Computed values

BiSb5Ni6 (R32, no. 155) was studied in SevenNet-l3i5 (machine-learned potential), where its formation energy per atom equals -0.24 eV/atom.